Relaxed structures from a DFT study of N on P's site at the In core of the 30° Shockley partial in InP (F-43m)

They can include metastable forms and reference structures, such as a clean host or a free molecule. Learned potentials proposed many of the starting structures, and made any amorphous part.

The defect in the dipole's cell (In288NP287, charge +1, net moment 1 μB), relaxed in r2SCAN:
576
Lattice="22.3452 -20.4671 0.9988 21.172 20.4671 -0.9253 0 0 16.707" pbc="T T T"
P 13.006 9.791 -0.405
In 15.432 10.64 -0.281
In 29.914 10.633 -0.343
P 15.461 13.207 -0.264
P 17.898 6.39 -0.226
P 25.147 6.373 -0.186
In 20.317 7.227 -0.188
In 27.55 7.224 -0.234
P 20.287 9.783 -0.209
P 27.516 9.777 -0.25
In 22.7 10.628 -0.2
P 22.7 13.185 -0.167
In 17.889 14.046 -0.183
In 25.107 14.034 -0.199
P 22.821 2.967 -0.101
In 25.225 3.819 -0.118
P 17.956 16.607 -0.097
P 25.13 16.589 -0.119
In 20.383 17.471 -0.069
In 15.863 0.444 0.037
In 22.945 0.414 0.027
In 32.481 3.841 -0.041
P 13.524 -0.478 0.141
In 13.55 -3.034 0.294
In 27.991 -2.993 0.253
P 30.525 -7.23 0.395
P 32.968 -3.75 0.386
In 11.178 -6.567 0.485
In 32.945 -6.336 0.492
P 11.228 -4.052 0.495
P 8.741 -7.291 0.619
In 6.347 -3.009 0.738
In 35.382 -2.867 0.832
P 6.391 -0.445 0.87
In 4.058 0.468 0.986
P 42.928 -0.434 1.082
In 40.53 0.43 1.138
P 35.523 -0.297 1.209
P 4.401 3.003 1.242
In 6.855 3.832 1.304
P 6.919 6.389 1.421
P 9.974 -0.637 1.632
In 35.634 3.824 1.564
P 35.917 6.381 1.567
In 9.358 7.205 1.618
P 11.893 2.923 1.719
In 31.148 7.305 1.716
P 31.132 9.842 1.738
In 11.795 10.669 1.666
N 33.527 3.185 1.759
In 14.305 3.827 1.846
P 14.245 6.384 1.765
P 28.769 6.386 1.842
P 16.654 9.791 1.816
In 26.314 10.627 1.847
In 28.822 3.827 1.931
P 21.529 6.377 1.909
In 16.67 7.231 1.85
In 23.94 7.223 1.904
P 23.907 9.779 1.886
In 19.076 10.633 1.877
P 19.092 13.192 1.907
P 26.306 13.182 1.877
In 21.508 14.045 1.929
P 31.361 -0.37 2.007
P 19.193 2.978 1.959
P 26.431 2.968 1.977
In 21.608 3.823 1.98
P 21.564 16.604 2.015
In 23.976 17.468 1.994
P 24.163 -0.447 2.121
In 12.244 0.411 2.144
In 19.355 0.429 2.139
In 26.554 0.415 2.098
In 21.916 -16.617 2.244
P 16.953 -0.424 2.187
P 19.5 -17.482 2.292
P 21.996 -14.061 2.333
In 24.415 -13.209 2.34
In 21.988 -6.4 2.342
P 21.925 -3.844 2.266
In 17.105 -2.977 2.3
In 24.338 -2.999 2.277
In 33.518 1.006 2.331
In 17.159 -13.231 2.4
P 17.182 -10.668 2.428
P 24.444 -10.649 2.372
In 19.592 -9.809 2.376
In 26.866 -9.801 2.418
P 19.576 -7.25 2.359
P 26.865 -7.238 2.388
In 14.755 -6.4 2.449
P 14.711 -3.844 2.409
P 29.258 -3.81 2.366
In 31.675 -2.895 2.403
In 29.288 -6.377 2.463
In 9.962 -3.102 2.477
P 31.726 -10.685 2.563
In 12.376 -9.811 2.572
P 12.359 -7.263 2.611
P 34.163 -7.219 2.602
In 7.536 -6.442 2.717
In 36.591 -6.377 2.806
P 7.56 -3.889 2.776
In 7.82 0.428 2.803
P 36.643 -3.807 2.882
In 39.098 -3.001 2.997
P 2.966 -0.439 3.09
In 0.578 0.437 3.137
P 39.331 -0.449 3.207
In 36.938 0.387 3.291
P 8.131 2.928 3.377
P 37.002 2.966 3.539
In 32.514 3.924 3.628
In 10.591 3.724 3.746
P 10.583 6.309 3.729
In 34.774 7.285 3.666
P 32.371 6.461 3.761
In 13.001 7.212 3.835
P 13.005 9.787 3.773
In 29.927 10.658 3.841
P 30.121 2.976 3.948
In 27.562 7.235 3.93
P 27.528 9.79 3.926
In 15.43 10.64 3.892
P 15.453 13.207 3.902
P 15.531 2.973 3.973
In 17.959 3.821 4.031
P 17.89 6.378 3.952
P 25.158 6.379 3.99
In 20.311 7.225 3.991
P 20.287 9.783 3.969
In 22.702 10.634 3.977
P 22.714 13.194 4.01
In 17.882 14.04 3.996
In 25.125 14.051 3.979
In 30.121 0.401 4.108
P 22.83 2.972 4.078
In 25.233 3.824 4.064
P 17.945 16.598 4.084
P 25.187 16.614 4.058
In 20.365 17.465 4.112
P 20.589 -0.435 4.216
P 27.74 -0.448 4.206
In 15.665 0.428 4.238
In 22.983 0.421 4.208
P 23.116 -17.473 4.325
In 25.541 -16.612 4.336
In 18.244 -16.625 4.362
P 25.623 -14.056 4.431
In 20.783 -13.211 4.425
P 23.208 -7.243 4.436
P 18.321 -3.838 4.382
P 25.57 -3.845 4.381
In 20.723 -2.987 4.35
In 27.987 -2.991 4.426
P 13.224 -0.432 4.37
P 18.37 -14.068 4.471
In 28.049 -13.21 4.5
P 20.806 -10.651 4.461
P 28.088 -10.647 4.517
In 16.005 -9.795 4.526
In 23.222 -9.802 4.456
P 15.978 -7.245 4.519
In 18.38 -6.392 4.45
In 25.627 -6.402 4.464
P 32.99 -3.729 4.539
In 13.477 -2.983 4.476
P 13.604 -10.646 4.626
In 30.516 -9.797 4.629
P 30.532 -7.221 4.569
In 11.115 -6.355 4.673
In 32.949 -6.316 4.657
P 11.059 -3.764 4.689
P 8.735 -7.257 4.8
In 6.433 -3.003 4.907
In 35.449 -2.969 4.997
P 6.728 -0.442 4.996
In 4.281 0.426 5.132
In 33.586 0.736 5.178
P 42.883 -0.442 5.267
In 40.502 0.437 5.322
P 35.807 -0.462 5.426
P 4.435 2.981 5.407
In 6.876 3.815 5.462
P 6.928 6.378 5.583
In 35.956 3.906 5.695
P 35.982 6.455 5.742
In 9.36 7.204 5.785
In 11.791 10.672 5.838
P 11.841 2.888 5.927
P 33.552 3.186 5.855
P 14.231 6.361 5.946
In 31.161 7.258 5.878
P 31.141 9.808 5.904
In 14.276 3.796 6.036
In 28.889 3.824 6.035
P 28.774 6.38 6.007
In 16.658 7.221 6.026
P 16.647 9.784 5.991
In 26.313 10.62 6.022
P 19.198 2.979 6.133
P 26.475 2.976 6.14
P 21.533 6.378 6.084
In 23.944 7.222 6.077
P 23.905 9.777 6.063
In 19.071 10.629 6.054
P 19.09 13.19 6.084
P 26.3 13.174 6.06
In 21.507 14.045 6.103
P 31.469 -0.363 6.191
In 21.611 3.824 6.155
P 21.567 16.605 6.185
In 23.979 17.478 6.155
P 16.973 -0.433 6.285
P 24.177 -0.438 6.316
In 19.368 0.429 6.276
In 26.57 0.424 6.293
P 19.471 -17.472 6.438
In 21.893 -16.614 6.41
P 21.991 -14.057 6.506
In 24.408 -13.2 6.515
P 24.443 -10.642 6.546
P 19.587 -7.23 6.543
In 21.999 -6.388 6.522
P 14.712 -3.854 6.535
P 21.934 -3.833 6.452
P 29.269 -3.809 6.533
In 17.104 -2.985 6.456
In 24.346 -2.99 6.456
In 17.208 -13.177 6.576
P 17.208 -10.625 6.612
In 19.616 -9.785 6.557
In 26.866 -9.797 6.596
P 26.868 -7.234 6.562
In 14.76 -6.408 6.605
In 29.291 -6.375 6.636
In 31.689 -2.895 6.561
In 12.104 0.404 6.565
P 31.726 -10.686 6.735
In 12.375 -9.818 6.704
P 12.361 -7.272 6.699
P 34.159 -7.217 6.773
In 7.53 -6.456 6.912
In 9.926 -3.102 6.918
In 36.598 -6.416 6.996
P 7.528 -3.908 6.999
P 36.662 -3.858 7.083
In 39.101 -3.007 7.184
P 2.989 -0.426 7.187
In 7.676 0.444 7.23
In 0.591 0.438 7.27
P 39.364 -0.457 7.417
In 36.993 0.423 7.515
P 8.083 2.964 7.58
P 9.93 -0.628 7.742
P 37.11 2.985 7.755
In 34.775 7.308 7.837
In 10.556 3.743 7.942
P 10.572 6.323 7.907
P 13.004 9.789 7.946
In 32.391 3.967 8
P 32.363 6.5 7.979
In 12.994 7.215 8.011
In 29.925 10.616 8.012
P 15.561 2.979 8.146
P 17.897 6.393 8.128
In 27.564 7.217 8.104
P 20.286 9.784 8.146
P 27.523 9.77 8.101
In 15.433 10.63 8.075
P 15.462 13.194 8.094
P 22.836 2.971 8.25
P 30.045 2.994 8.161
In 17.976 3.84 8.204
In 25.246 3.818 8.222
P 25.158 6.372 8.165
In 20.318 7.229 8.167
In 22.701 10.628 8.155
P 22.699 13.185 8.188
In 17.888 14.042 8.177
In 25.106 14.033 8.157
P 25.127 16.589 8.237
In 30.214 0.436 8.291
P 17.957 16.602 8.271
In 20.384 17.47 8.292
P 20.55 -0.426 8.399
P 27.817 -0.436 8.372
In 15.861 0.445 8.391
In 22.957 0.418 8.386
P 23.114 -17.472 8.486
In 25.544 -16.616 8.492
In 20.709 -2.978 8.526
P 13.523 -0.478 8.495
In 18.332 -16.614 8.57
P 18.396 -14.055 8.649
P 25.624 -14.058 8.596
In 20.803 -13.2 8.607
P 20.821 -10.643 8.64
In 23.234 -9.795 8.636
P 23.219 -7.237 8.613
In 18.37 -6.38 8.628
In 25.637 -6.394 8.639
P 18.302 -3.824 8.561
P 25.584 -3.836 8.556
In 13.55 -3.034 8.648
In 28.003 -2.985 8.593
In 28.054 -13.224 8.666
P 28.088 -10.657 8.691
In 15.993 -9.779 8.704
P 15.961 -7.226 8.701
P 30.528 -7.228 8.743
P 32.975 -3.736 8.718
P 13.582 -10.609 8.802
In 30.514 -9.805 8.804
In 11.179 -6.568 8.841
In 32.945 -6.324 8.833
P 11.227 -4.052 8.849
P 8.745 -7.305 8.974
In 6.346 -3.012 9.094
In 35.432 -2.988 9.158
P 6.388 -0.447 9.227
In 4.053 0.467 9.343
In 33.505 0.68 9.322
P 42.943 -0.438 9.452
In 40.548 0.427 9.519
P 35.752 -0.458 9.559
P 4.391 3.003 9.595
In 6.848 3.831 9.657
In 35.954 3.922 9.847
P 6.915 6.388 9.774
P 35.981 6.461 9.906
P 9.972 -0.638 9.986
In 9.354 7.202 9.97
In 11.791 10.666 10.016
P 11.891 2.922 10.072
P 33.571 3.114 10.09
P 14.244 6.385 10.118
In 31.158 7.282 10.091
P 31.141 9.825 10.103
In 14.303 3.827 10.2
In 28.832 3.838 10.24
P 28.773 6.391 10.196
In 16.669 7.231 10.207
P 16.651 9.791 10.177
P 23.912 9.776 10.239
In 19.074 10.632 10.233
In 26.321 10.62 10.199
P 26.31 13.176 10.23
P 19.201 2.982 10.312
P 26.444 2.968 10.327
In 21.62 3.824 10.332
P 21.535 6.378 10.262
In 23.948 7.22 10.254
P 19.09 13.192 10.267
In 21.506 14.044 10.286
P 31.447 -0.397 10.433
In 26.594 0.415 10.445
P 21.562 16.603 10.376
In 23.975 17.467 10.351
P 16.953 -0.422 10.54
P 24.194 -0.439 10.475
In 12.242 0.41 10.498
In 19.354 0.432 10.49
P 19.522 -17.48 10.647
In 21.932 -16.617 10.599
P 21.936 -3.832 10.619
In 24.349 -2.991 10.627
P 22.002 -14.059 10.688
In 17.215 -13.177 10.745
In 24.419 -13.208 10.694
P 24.446 -10.648 10.726
In 19.616 -9.784 10.728
P 19.588 -7.23 10.712
P 26.863 -7.242 10.74
In 22 -6.387 10.694
P 29.253 -3.827 10.71
In 17.106 -2.975 10.654
P 17.207 -10.627 10.779
In 26.867 -9.804 10.771
In 14.755 -6.399 10.803
In 29.285 -6.39 10.812
P 14.712 -3.843 10.763
In 9.962 -3.104 10.831
In 31.671 -2.931 10.75
P 31.723 -10.688 10.915
In 12.381 -9.815 10.926
P 34.158 -7.222 10.949
P 12.36 -7.266 10.966
In 7.542 -6.453 11.073
P 7.562 -3.898 11.129
In 36.594 -6.41 11.174
In 7.82 0.429 11.156
P 36.648 -3.844 11.259
In 39.09 -2.998 11.358
P 2.966 -0.439 11.452
In 0.578 0.437 11.508
P 39.302 -0.439 11.582
In 36.926 0.476 11.652
P 8.129 2.93 11.729
P 37.095 3.018 11.928
In 34.781 7.264 12.02
In 10.589 3.725 12.099
P 10.582 6.31 12.082
P 13.003 9.789 12.126
In 32.37 3.912 12.212
P 32.369 6.451 12.17
In 12.999 7.213 12.188
In 29.937 10.639 12.208
P 15.532 2.973 12.325
P 17.891 6.378 12.306
P 25.162 6.378 12.345
In 20.312 7.223 12.343
In 27.565 7.232 12.29
P 20.289 9.781 12.322
P 27.532 9.786 12.283
In 15.428 10.641 12.256
In 22.704 10.631 12.328
P 15.45 13.209 12.28
In 25.127 14.049 12.33
P 22.843 2.974 12.432
P 30.017 2.991 12.353
In 17.961 3.82 12.382
In 25.25 3.824 12.419
P 22.716 13.192 12.362
In 17.878 14.044 12.354
P 17.936 16.605 12.448
P 25.19 16.611 12.41
In 22.984 0.422 12.55
In 30.161 0.443 12.464
In 20.36 17.465 12.47
P 20.59 -0.434 12.565
P 27.783 -0.447 12.563
In 15.663 0.428 12.591
P 23.111 -17.472 12.694
In 18.336 -16.608 12.75
In 25.538 -16.614 12.695
P 18.322 -3.837 12.735
P 25.575 -3.841 12.735
In 20.725 -2.986 12.702
P 13.223 -0.434 12.723
P 18.389 -14.051 12.827
P 25.62 -14.057 12.788
In 20.799 -13.199 12.782
P 20.814 -10.641 12.816
In 23.23 -9.796 12.81
P 23.212 -7.238 12.79
In 18.38 -6.391 12.804
In 25.631 -6.399 12.817
In 13.477 -2.985 12.83
In 27.994 -2.996 12.771
In 28.047 -13.213 12.855
P 28.085 -10.651 12.872
In 16.002 -9.797 12.88
P 15.977 -7.246 12.873
P 30.524 -7.231 12.923
P 32.966 -3.755 12.901
P 13.603 -10.662 12.979
In 30.513 -9.806 12.984
In 11.116 -6.36 13.028
In 32.945 -6.343 13.014
P 11.059 -3.768 13.042
P 8.739 -7.272 13.158
In 6.435 -3.004 13.257
In 35.414 -3.002 13.344
P 6.733 -0.442 13.349
In 4.287 0.426 13.487
P 42.862 -0.44 13.632
P 35.711 -0.447 13.73
In 40.477 0.441 13.694
P 4.437 2.981 13.764
In 6.878 3.816 13.816
P 6.929 6.379 13.938
In 35.967 3.908 14.055
P 35.967 6.45 14.108
In 9.361 7.205 14.14
In 33.548 0.667 14.215
In 11.794 10.67 14.195
P 11.842 2.889 14.279
P 14.231 6.362 14.299
In 31.17 7.234 14.29
P 16.649 9.782 14.348
P 31.145 9.79 14.282
P 33.554 3.147 14.371
In 14.277 3.797 14.387
P 21.532 6.376 14.436
P 28.769 6.392 14.381
In 16.659 7.219 14.381
In 23.942 7.221 14.429
P 23.905 9.776 14.415
In 19.072 10.628 14.406
In 26.312 10.619 14.375
P 19.093 13.189 14.435
P 26.301 13.173 14.412
P 19.198 2.977 14.484
P 26.466 2.975 14.519
In 21.611 3.822 14.504
In 28.866 3.846 14.468
In 21.51 14.044 14.455
P 21.57 16.604 14.537
In 23.982 17.477 14.506
P 16.971 -0.435 14.637
P 31.365 -0.444 14.607
In 19.366 0.426 14.625
In 26.554 0.421 14.628
P 24.165 -0.442 14.659
In 21.898 -16.614 14.79
P 21.931 -3.836 14.805
In 17.103 -2.988 14.81
In 24.344 -2.993 14.809
P 19.475 -17.473 14.85
P 21.989 -14.058 14.868
In 17.201 -13.184 14.929
In 24.406 -13.202 14.874
P 24.439 -10.645 14.903
In 19.61 -9.79 14.91
P 19.583 -7.234 14.897
P 26.859 -7.242 14.919
In 21.995 -6.392 14.876
P 14.711 -3.858 14.889
P 29.243 -3.829 14.893
In 12.105 0.404 14.919
P 17.201 -10.632 14.966
In 26.863 -9.804 14.952
In 14.758 -6.413 14.96
In 29.282 -6.396 14.993
In 31.674 -2.989 14.951
P 31.726 -10.686 15.091
In 12.375 -9.829 15.058
P 12.36 -7.281 15.054
P 34.158 -7.219 15.134
In 7.529 -6.453 15.26
In 9.928 -3.102 15.271
In 36.585 -6.381 15.362
P 7.529 -3.907 15.35
P 36.621 -3.808 15.466
In 39.074 -2.997 15.539
P 2.992 -0.427 15.538
In 0.595 0.437 15.621
In 7.681 0.445 15.581
P 39.268 -0.438 15.769
In 36.896 0.475 15.9
P 8.088 2.965 15.932
P 9.933 -0.628 16.095
P 37.008 3.018 16.18
In 34.754 7.295 16.215
In 10.56 3.745 16.295
P 10.574 6.324 16.261
P 32.377 6.395 16.375
In 12.997 7.216 16.365
P 15.56 2.978 16.498
P 30.075 2.995 16.569
In 17.975 3.837 16.555
P 27.75 -0.45 16.722
P 20.541 -0.432 16.749
In 30.114 0.449 16.67
P 23.124 -17.475 16.853
In 25.551 -16.615 16.851
P 18.297 -3.832 16.914
P 25.573 -3.844 16.913
In 20.704 -2.984 16.88
In 18.264 -16.614 16.959
P 18.373 -14.06 17.009
P 25.625 -14.058 16.953
In 20.786 -13.208 16.965
In 28.055 -13.224 17.022
P 20.809 -10.651 16.995
P 28.088 -10.658 17.046
In 23.225 -9.802 16.991
P 23.211 -7.244 16.968
In 18.364 -6.389 16.983
In 25.629 -6.401 16.996
In 15.986 -9.794 17.061
P 15.956 -7.238 17.056
P 13.573 -10.624 17.159
In 30.514 -9.806 17.161
